Ag-Al compound Ag₅Al₃ (space group #42)
functional: r2SCAN meta-GGA
plasma frequency: 6.98 eV
rms Fermi velocity: 10.1 ×10⁵ m/s
resistivity times mean free path: 10.7 ×10⁻¹⁶ Ω m²
lowest plasma frequency: 6.57 eV
highest plasma frequency: 7.30 eV
resistivity times mean free path along best axis: 10.1 ×10⁻¹⁶ Ω m²

TaNb2Fe (space group I4/mmm)
functional: r2SCAN meta-GGA
plasma frequency: 4.96 eV
rms Fermi velocity: 4.65 ×10⁵ m/s
resistivity times mean free path: 10.2 ×10⁻¹⁶ Ω m²
lowest plasma frequency: 3.64 eV
highest plasma frequency: 5.50 eV
resistivity times mean free path along best axis: 8.34 ×10⁻¹⁶ Ω m²

Ba₄GaAs₄ (barium gallium arsenide) (space group #137)
functional: r2SCAN+rVV10
plasma frequency: 1.80 eV
rms Fermi velocity: 2.33 ×10⁵ m/s
resistivity times mean free path: 36.7 ×10⁻¹⁶ Ω m²

Sc-Mg-Rh compound ScMgRh₂ (space group #225)
functional: r2SCAN meta-GGA
plasma frequency: 6.00 eV
rms Fermi velocity: 7.23 ×10⁵ m/s
resistivity times mean free path: 10.1 ×10⁻¹⁶ Ω m²

C1 N3 S3 Sc8 (space group #166)
functional: r2SCAN meta-GGA
plasma frequency: 3.20 eV
rms Fermi velocity: 3.91 ×10⁵ m/s
resistivity times mean free path: 20.4 ×10⁻¹⁶ Ω m²
lowest plasma frequency: 2.38 eV
highest plasma frequency: 3.54 eV
resistivity times mean free path along best axis: 17.0 ×10⁻¹⁶ Ω m²

NiRh3 (space group P4/mmm)
functional: r2SCAN meta-GGA
plasma frequency: 6.25 eV
rms Fermi velocity: 4.03 ×10⁵ m/s
resistivity times mean free path: 5.44 ×10⁻¹⁶ Ω m²
lowest plasma frequency: 4.86 eV
highest plasma frequency: 6.84 eV
resistivity times mean free path along best axis: 4.49 ×10⁻¹⁶ Ω m²

Zr-Cu-Al compound Zr₂CuAl₈ (space group #123)
functional: r2SCAN meta-GGA
plasma frequency: 4.41 eV
rms Fermi velocity: 5.84 ×10⁵ m/s
resistivity times mean free path: 15.7 ×10⁻¹⁶ Ω m²
lowest plasma frequency: 4.18 eV
highest plasma frequency: 4.53 eV
resistivity times mean free path along best axis: 15.0 ×10⁻¹⁶ Ω m²

Fe-Ru-Rh-Sn compound FeRuRhSn (space group #216)
functional: r2SCAN meta-GGA
plasma frequency: 4.08 eV
rms Fermi velocity: 4.28 ×10⁵ m/s
resistivity times mean free path: 18.5 ×10⁻¹⁶ Ω m²
spin polarisation of current: 85 %

Sr-Ag-In compound Sr₂Ag₄In₃ (space group #64)
functional: r2SCAN meta-GGA
plasma frequency: 4.17 eV
rms Fermi velocity: 6.47 ×10⁵ m/s
resistivity times mean free path: 19.5 ×10⁻¹⁶ Ω m²
lowest plasma frequency: 3.99 eV
highest plasma frequency: 4.37 eV
resistivity times mean free path along best axis: 17.7 ×10⁻¹⁶ Ω m²

gamma′-TiCo₃
functional: r2SCAN meta-GGA
plasma frequency: 4.67 eV
rms Fermi velocity: 3.39 ×10⁵ m/s
resistivity times mean free path: 8.96 ×10⁻¹⁶ Ω m²
spin polarisation of current: -53 %

Y3ZnIn2 (space group P-3m1)
functional: r2SCAN meta-GGA
plasma frequency: 2.90 eV
rms Fermi velocity: 3.65 ×10⁵ m/s
resistivity times mean free path: 24.3 ×10⁻¹⁶ Ω m²
lowest plasma frequency: 2.80 eV
highest plasma frequency: 3.10 eV
resistivity times mean free path along best axis: 21.6 ×10⁻¹⁶ Ω m²

Ba-Ca-Ag-Zn compound BaCaAgZn (space group #38)
functional: r2SCAN meta-GGA
plasma frequency: 3.52 eV
rms Fermi velocity: 4.65 ×10⁵ m/s
resistivity times mean free path: 20.0 ×10⁻¹⁶ Ω m²
lowest plasma frequency: 2.73 eV
highest plasma frequency: 3.98 eV
resistivity times mean free path along best axis: 16.9 ×10⁻¹⁶ Ω m²

Zr-Zn-In compound Zr₂ZnIn₅ (space group #55)
functional: r2SCAN meta-GGA
plasma frequency: 5.11 eV
rms Fermi velocity: 7.79 ×10⁵ m/s
resistivity times mean free path: 16.0 ×10⁻¹⁶ Ω m²
lowest plasma frequency: 4.98 eV
highest plasma frequency: 5.28 eV
resistivity times mean free path along best axis: 15.6 ×10⁻¹⁶ Ω m²

Sc2ZrGa4 (space group I4/mmm)
functional: r2SCAN meta-GGA
plasma frequency: 4.40 eV
rms Fermi velocity: 4.67 ×10⁵ m/s
resistivity times mean free path: 12.8 ×10⁻¹⁶ Ω m²
lowest plasma frequency: 4.20 eV
highest plasma frequency: 4.79 eV
resistivity times mean free path along best axis: 12.1 ×10⁻¹⁶ Ω m²

Ca-Mg-In compound CaMg₆In₄ (space group #187)
functional: r2SCAN meta-GGA
plasma frequency: 4.31 eV
rms Fermi velocity: 7.57 ×10⁵ m/s
resistivity times mean free path: 20.9 ×10⁻¹⁶ Ω m²
lowest plasma frequency: 4.16 eV
highest plasma frequency: 4.59 eV
resistivity times mean free path along best axis: 17.9 ×10⁻¹⁶ Ω m²

NaHg6Tl (space group P4/mmm)
functional: r2SCAN meta-GGA
plasma frequency: 4.81 eV
rms Fermi velocity: 8.84 ×10⁵ m/s
resistivity times mean free path: 20.2 ×10⁻¹⁶ Ω m²
lowest plasma frequency: 4.61 eV
highest plasma frequency: 5.18 eV
resistivity times mean free path along best axis: 18.0 ×10⁻¹⁶ Ω m²